Calculated properties

Task: estimate the PBEsol ΔSCF on r2SCAN+rVV10 geometries result for a C atom (in C3H7Cl2Si; bonded to 2 H and 2 C) of reacted Si(nPr)Cl3 (split into C3H7Cl2Si (on Ru) and Cl (on Ru)) on bare Ru(0001) (coverage 0.99 per nm²) (remark: its lab check passed, but had no case like this; other products may be lower).
Answer: binding energy of the C 1s photoemission line (zero at the Fermi level, calibrated using one measured line) 284.49 eV

Task: estimate the HSE06 ΔSCF on r2SCAN+rVV10 geometries result for a C atom (in C9H24HfN3O3; bonded to 3 H and N; one of 3 alike) of the adsorbed product of the step O-Hf(NEtMe)3* + O3 → O-Hf(NEtMe)2(NMeCHMe-OOOH)* (earlier: Hf(NEtMe)4 binds at O-H and loses NEtMe as HNEtMe) on hydroxylated α-cristobalite SiO2(101) (single silanols, 4.9 OH/nm²) (surface coverage 0.61 nm⁻²) (remark: its lab check passed, but had no case like this; the product may have lower forms).
Answer: C 1s core-level binding energy (CLBE, from the surface's pre-adsorption vacuum level, aligned to one measured peak) 290.81 eV